{"compound": "gaseous Sn(SiCl3)Cl3", "method": "PBE0-D3(BJ)", "permanent dipole moment [D]": 2.38, "energy of the highest-lying occupied molecular orbital [eV]": -8.77, "calculated HOMO-LUMO energy gap [eV]": 6.14, "ZPE [kJ mol⁻¹]": 25.9, "standard entropy S° at 298 K [J/(mol K)]": 485, "harmonic wavenumber of the strongest infrared band [cm^-1]": 613}
{"compound": "[Zn(P2O7)(H2O)4]2− in water", "system": "octahedral, singlet, ligand bound by 2 phosphoryl O; ligand, in any protonation state: pyrophosphate", "method": "B3LYP-D4/C-PCM with 12 explicit outer waters", "mean Zn–O_phosphoryl distance [Å]": 2.074, "average Zn–Ow bond distance [Å]": 2.171, "no. of H-bonds donated to outer H₂O": 4, "number of hydrogen bonds accepted from outer-sphere water molecules": 11}
{"compound": "the reactant complex of the gas-phase protolysis Zn(C2H5)2 + HN(CH3)2 → Zn(N(CH3)2)(C2H5) + C2H6", "system": "singlet", "method": "ωB97M-V//ωB97X-D3(BJ)", "remark": "not checked against measurements", "enthalpy at 298 K with respect to the infinitely separated reactants [kJ mol⁻¹]": -47.6}
{"compound": "gas-phase reaction RuO4 + Si(OH)(NH2)3 → RuO3(OSi(NH2)3)(OH)", "system": "second reactant: a molecular model of a silanol on nitride; surface modeled: silicon nitride", "method": "r2SCAN-D4//ωB97X-D3(BJ)", "remark": "not checked against measurements", "activation enthalpy ΔH‡ at 298 K for the singlet pathway from isolated reactants [kJ mol⁻¹]": 90.5}
{"compound": "m-HfO2", "system": "V_O–V_O complex, lowest-energy configuration for each charge state", "method": "HSE", "remark": "the pair may not be bound; not checked against measurements", "lowest principal elastic dipole moment at charge +2 and EF = Ev (positive sign: defect expands the lattice) [eV]": -4.5, "middle eigenvalue of the elastic dipole tensor, charge state +2, EF at the valence band maximum (positive for lattice expansion) [eV]": -1.0, "maximum eigenvalue of the elastic dipole tensor Pij for q = +2 and EF = E_VBM (positive = expansive) [eV]": 6.1}
{"compound": "OH⁻ attack on Si(OSiH3)(SiH3)2–H (molecular model of native silicon oxide) in water with rupture of the Si–H bond", "system": "3 additional explicit water molecules, 1 M etchant, associative mechanism", "method": "DLPNO-CCSD(T)/CBS//B3LYP-D4 plus ωB97M-V/SMD solvation", "remark": "this method missed its lab check", "Gibbs free energy of the reactant complex relative to the separated reactants at 25 °C [kJ mol⁻¹]": 38.9, "Gibbs free energy change for forming the intermediate adduct from the separated reactants at 25 °C [kJ mol⁻¹]": 14.7, "ΔG(TS2) vs. separated reactants (Si-H breaks, 2 H transfers, 25 °C) [kJ mol⁻¹]": 48.2, "free energy of the product complex with respect to the isolated reactants at 25 °C [kJ mol⁻¹]": -93.1}
{"compound": "the reaction Al(CH3)2* + MoO2Cl2* → Al(CH3)2Cl* + MoO2Cl* on Mo(321)", "method": "rev-vdW-DF2", "remark": "this method missed its lab check; the barrier may be too low, as DFT didn't follow the whole path; a much lower path may exist", "activation barrier with respect to the separately adsorbed reactants [eV]": 2.00}
{"compound": "oxygen vacancy (V_O) close to the interface between amorphous HfO2 and amorphous In3GaZn2O8", "system": "z = 0.5 Å into amorphous In3GaZn2O8, with z = 0 at interface 1", "method": "TASK", "remark": "one site in one model; a metastable level in HSE06; the glass itself may hold the carrier; the same calculation in HSE06 missed its lab check", "+1/0 CTL referenced to the VBM of amorphous In3GaZn2O8 [eV]": 0.29}
{"compound": "interstitial H in amorphous Ga-Zn oxide (Ga:Zn = 1:2)", "system": "mean over 11 sites with 2 Zn around the site", "method": "HSE", "remark": "a learned potential made the glass; probably too shallow; leaves out levels buried in the valence band", "EKS(H, occupied) − EC at charge state -1 [eV]": -2.32}
{"compound": "Y5Ge3C", "space_group": "P6_3/mcm", "system": "crystal structure from r2SCAN", "method": "r2SCAN with spin–orbit coupling + Boltzmann transport with a constant mean free path", "remark": "the same calculation in r2SCAN missed its lab check; so anisotropic that a polycrystal's value can lie far from the mean", "weak-field ordinary Hall coefficient at 295 K with the magnetic field along the a axis [×10⁻¹⁰ m³/C]": 8.12, "ordinary Hall coefficient R0 in the low-field limit (T = 295 K, H ∥ c, negative for electrons) [×10⁻¹⁰ m³/C]": -36.2, "ordinary RH at 295 K (low-field limit, directional average, negative if electron-like) [×10⁻¹⁰ m³/C]": -6.65}
{"compound": "ZrC", "space_group": "Fm-3m", "system": "mode I cleavage on (111), interlayer spacing 1.36 Å at the cut, Zr termination on one face and C on the other", "method": "r²SCAN", "remark": "the electronic state may change as the cut opens; r2SCAN probably overstates the clean faces' magnetism", "decohesion stress at 1.05 Å opening without atomic relaxation [GPa]": 58.1, "decohesion stress at 1.4 Å opening without atomic relaxation [GPa]": 43.4, "decohesion stress at 1.9 Å opening without atomic relaxation [GPa]": 27.4, "decohesion stress at 2.6 Å opening without atomic relaxation [GPa]": 4.21, "decohesion stress at 3.6 Å opening without atomic relaxation [GPa]": 1.77}
{"compound": "cubic In2O3", "system": "point defect Ga_In, In site with S6 symmetry, charge state +2, free-carrier scattering neglected", "method": "PBEsol (partly with r2SCAN force constants) + T-matrix and Boltzmann transport", "remark": "the same calculation in r2SCAN missed its lab check on dopants that give free carriers; the defect's scattering is probably a little low; rough, as it's largely extrapolated to long waves; rough, as an atom is too loosely held to be harmonic", "lattice part of the thermal conductivity at room temperature with 1 × 10²¹ defects per cm³ [W m⁻¹ K⁻¹]": 4.49}
{"compound": "GaN (10-10) surface, otherwise clean", "system": "reaction Al(CH3)3(g) + NH2* → NH(Al(CH3)2)* + CH4(g) (exchange with a surface group; the two bonds swap partners) at a surface Ga atom, H adsorbed on a neighbouring N atom, 1.32 nm² slab cell", "method": "RPBE//r2SCAN+rVV10", "remark": "not checked against measurements", "activation energy with respect to the adsorbed reactant [eV]": 1.70, "transition-state energy relative to the separated reactants [eV]": 0.52, "reverse activation barrier measured from the adsorbed final state [eV]": 1.35}
{"compound": "AbA BcB CbC BcB polytype of 4-layer MoSe2", "system": "stacking notation starts at the bottom, capitals mark anions", "method": "LDA", "remark": "not checked against measurements", "⟨φ⟩_2 − ⟨φ⟩_1 (layer averages of the electrostatic potential at the atoms, numbered from the lowest layer) [mV]": -52.2, "⟨φ⟩_3 − ⟨φ⟩_2 (layer averages of the electrostatic potential at the atoms, numbered from the lowest layer) [mV]": -2.5, "⟨φ⟩_4 − ⟨φ⟩_3 (layer averages of the electrostatic potential at the atoms, numbered from the lowest layer) [mV]": -13.7}
{"compound": "reaction Ru(PhEt)(chd)* → Ru(PhEt)* + chd* on Ru(0001) precovered with 1.3 PhEt per nm²", "system": "1.59 nm² cell, PhEt: ethylbenzene, chd: 1,3-cyclohexadiene", "method": "rev-vdW-DF2", "remark": "this method missed its lab check on clean surfaces' barriers; the path may rise further; only an estimate, as no saddle converged", "ETS − EIS, with the adsorbed reactant as initial state [eV]": 0.87}
{"compound": "fully oxygen-covered TiN(111), with the O adatoms extending the N sublattice and a third of them carrying H", "system": "surface O atom (bonded to 3 Ti; accepting an H bond from N; 0.1 Å below the adsorbate-free surface's top heavy atom) beside reacted NEt3 (turned into C6H16N (with H from the slab, with no bond to the surface)), adsorption density 1.08 nm⁻²", "method": "r2SCAN on r2SCAN+rVV10 geometries", "remark": "an idealized termination; other products may be lower", "atoms-in-molecules (AIM) charge on O in the ground state [e]": -1.28}
{"compound": "W5Si3", "space_group": "I4/mcm", "system": "point defect V_W", "method": "r²SCAN", "remark": "this method missed its lab check on diffusion in compounds", "basal-plane migration energy [eV]": 4.53, "activation energy for diffusion in the basal plane (formation + migration), stoichiometric crystal at 300 °C [eV]": 5.02, "migration barrier along c [eV]": 3.00, "activation enthalpy for diffusion parallel to c, ΔHf + ΔHm, at stoichiometry and 300 °C [eV]": 3.50}
{"compound": "β-Si3N4", "system": "H_i–O_i complex, total spin moment of 1 μB in the -2 charge state and 0 μB in the -3 charge state, with a metastable structure in the -3 charge state", "method": "HSE", "remark": "one charge is never the lowest (negative U); the pair isn't bound at some charges; from an extrapolated curve; such values missed their lab check", "E_rel (q = -3, from the q = -2 geometry) [eV]": 1.58, "HR factor, q = -3, starting at the q = -2 geometry": 29}
{"compound": "HfCl4 adsorbed on dried amorphous SiO2, with strained, exposed Si and 1.4 free OH per nm²", "system": "coverage 0.69 per nm², intact", "method": "rev-vdW-DF2//r2SCAN+rVV10", "remark": "the same calculation in r2SCAN+rVV10 missed its lab check; one small patch, and a learned potential made the glass; the surface is metastable, as it has a lower form; at best metastable, as a reacted form is lower in r2SCAN+rVV10", "adsorption energy (negative if bound) [eV]": -1.00}
{"compound": "Ga substituting for one Co atom at a depth of 0.9 Å in Co/Si-terminated CoSi(100)", "system": "Ga does not stay on-site when relaxed", "method": "r2SCAN+rVV10 on rescaled rev-vdW-DF2 geometries", "remark": "the same calculation in rev-vdW-DF2 missed its lab check on pure metals; the slab may have a lower magnetic state", "segregation energy relative to the equivalent site 4.3 Å below the surface (negative if this site is favored) [eV]": -1.88}
{"compound": "wet-etch step in which aqueous F⁻ breaks the SiH2-Si bond on a Si(100)-like edge of the H-capped Si10 cage", "system": "extra explicit H2O: 3, etchant: 1 mol/L, pathway: direct, no adduct", "method": "PBE0-D3(BJ)/SMD//B3LYP-D4", "remark": "this method missed its lab check; the change with temperature is unreliable", "log10 k (Eyring, per bond, k in s⁻¹, 80 °C, 1 M etchant)": -4.2}
{"compound": "Ir", "space_group": "Fm-3m", "system": "point defect Au_Ir", "method": "r2SCAN + defect scattering theory", "remark": "spin-orbit coupling would change it", "Δρ0/c in the dilute limit [μΩ cm per at.%]": 2.46}
{"compound": "aqueous half-reaction [Cu(SO4)2(H2O)4]²⁻ + e⁻ ⇌ [Cu(SO4)2]³⁻ + 4 H2O", "system": "ligand, in any protonation state: sulfate", "method": "PBE0-D3(BJ)/SMD//B3LYP-D4 with 12 explicit outer waters", "remark": "the method's mean absolute error on like measurements is 0.19 V", "standard electrode potential vs SHE [V]": -0.04}
{"compound": "low-density amorphous structure of InGaZnO4 at 5.24 grams per cubic centimetre", "system": "O atom (bonded to 1 In, 1 Ga and 1 Zn; 3.26 Å from the defect) at an O vacancy (charge +2; the missing O was bonded to 1 In, 1 Ga and 1 Zn; nearest metals Ga at 2.1 Å, In at 2.4 Å, Zn at 2.4 Å, Zn at 2.8 Å and In at 3.2 Å)", "method": "HSE06 on r2SCAN geometries", "remark": "such values missed their lab check; a learned potential made the glass", "C_Q (e²qQ/h) of ¹⁷O [MHz]": 3.15}
{"compound": "hydrogen-passivated silicon (001) 2×1 surface with one buried Ge atom just under the reaction site", "system": "reaction SiH2(g) + H* → SiH3* (insertion in a surface bond) at a surface Si atom, surface cell area 2.36 nm²", "method": "ωB97M-V//r2SCAN+rVV10 with a CCSD(T) cluster correction", "remark": "not checked against measurements; a structure isn't fully relaxed", "reaction energy relative to the separated reactants [eV]": -2.74}
{"compound": "wurtzite AlN in which Mg replaces 8.33% of the cations and O replaces 8.33% of the anions", "system": "zero external stress, random alloy modelled by one Al44Mg4N44O4 SQS", "method": "r²SCAN", "remark": "not checked against measurements", "unit-cell parameter a [Å]": 3.123, "lattice constant c [Å]": 4.988}
{"compound": "N on O's site in amorphous In-Ga-Zn oxide (In:Ga:Zn = 2:1:3)", "system": "at an O site originally bonded to Zn at 1.98 Å, Zn at 2.02 Å, In at 2.07 Å, In at 2.23 Å, Fermi level at the conduction band minimum, against ½N2 and ½O2", "method": "r²SCAN", "remark": "a learned potential made the glass; not checked against measurements, and a related check on crystals missed; one site in one model", "E^f (q = +1) [eV]": 5.81, "E^f (q = -1) [eV]": 4.30}
{"compound": "bare (111) face of copper", "system": "reaction Hf(NMe2)4 → C8H23HfN4* + H* (by C-H scission; Hf(NMe2)4 = tetrakis(dimethylamido)hafnium) at a full inhibitor layer of butanethiol (bound by BuSH → C4H9S* + ½ H2; 6.1 per nm²), 1.48 nm² surface unit cell", "method": "optB88-vdW//r2SCAN+rVV10", "remark": "not checked against measurements; a surface atom is drawn up, over an unknown barrier; from a constrained structure, not a true saddle", "transition-state energy relative to the separated reactants [eV]": 2.96, "energy barrier with respect to the adsorbed state [eV]": 3.68}
{"compound": "an extra Sr atom in organosilicate glass (SiCOH) with CH2 as a quarter of its bridges", "system": "charge +1, mean over cells' lowest sites", "method": "r²SCAN", "remark": "this method missed its lab check; the glass is a bond-switching model", "distance between Sr and the closest atom [Å]": 2.56}
{"compound": "gaseous Ir(Me-amd)(chd)", "system": "Me-amd: N,N'-dimethylacetamidinato, chd: 1,3-cyclohexadiene", "method": "ωB97M-V//PBE0-D3(BJ)", "multiplicity (2S + 1) of the ground state": 1}
{"compound": "non-crystalline In–Ga–Zn oxide with [In]:[Ga]:[Zn] = 1:1:2", "system": "In atom (neighbours O at 2.16, 2.18, 2.18, 2.25, 2.26 and 2.31 Å; nearest metal Zn at 3.03 Å; 4.94 Å from the defect) at an O vacancy (charge +1; the missing O was bonded to 1 In and 3 Zn; nearest metals Zn at 1.9 Å, In at 1.9 Å, Zn at 2.3 Å, Zn at 2.5 Å and Zn at 3.5 Å)", "method": "HSE06 on r2SCAN geometries", "remark": "a learned potential made the glass; this form is never the stable one in HSE06", "s-projected atomic spin population (PAW sphere) [electrons]": 0.001, "p-electron spin moment of the atom within its PAW sphere [electrons]": 0.001, "local d spin magnetization in the PAW sphere [electrons]": 0.000}
{"compound": "gas-phase dissociative electron attachment e⁻ + BH(OtBu) → B(OtBu) + H⁻", "method": "PBE0-D3(BJ)//ωB97X-D3(BJ)", "remark": "not checked against measurements", "thermodynamic energy threshold E_thr at 0 K [eV]": 1.87}